formula; case; functional; remark; H binding energy, positive when bound, referenced to 2 separate H_i 5.4 Å into a-HfO₂, EF at the VBM of a-In₂O₃ [eV]; binding energy of 2 H atoms relative to separate interstitials 5.4 Å into amorphous HfO₂ (positive if bound), Fermi level at the amorphous In₂O₃ conduction-band edge [eV]
O vacancy with 2 added H atoms near the amorphous HfO₂/amorphous In₂O₃ interface; in the amorphous HfO₂, 2.0 Å away from interface 1; hybrid DFT (HSE06); "one site in one model; includes a wider rearrangement of the stack; a lower structure may be missing; the passivant doesn't stay bonded at the defect; not checked against measurements"; 0.53; 0.53